DFT results

crystal; space group; functional; average DOS within approximately ±0.4 eV of the Fermi level [states/eV per atom]
Zr3GaO; Cmcm; HISS; 0.392